When the reaction Ru(chd)(CO)3* + O* → Ru(cyclo[CH2CHCHCHCHCH])(CO)3* + OH* on Ru(10-11) (chd: 1,3-cyclohexadiene) is calculated with rev-vdW-DF2 (remark: this method puts whole depositions too far uphill), the ΔE_rxn (species adsorbed separately) is 0.08 eV.